{"compound": "RbKDy2S4", "space_group": "C2/m", "system": "-3% biaxial strain in the (001) plane", "method": "SevenNet-0 (machine-learned potential)", "volume [Å³ per atom]": 26}
{"compound": "tetragonal NbNiAl2", "space_group": "I-4m2, no. 119", "system": "-1.5% biaxial strain in the (001) plane", "method": "r2SCAN meta-GGA", "volume [Å³ per atom]": 14}
{"compound": "rhombohedral Sr3CdIrO6", "space_group": "R-3c, no. 167", "system": "+0.8% biaxial strain in the (0001) plane", "method": "MACE-MPA-0 (machine-learned potential)", "volume [Å³ per atom]": 15}
{"compound": "BaSrHfPbO6", "space_group": "F-43m", "method": "MACE-MPA-0 (machine-learned potential)", "volume [Å³ per atom]": 15}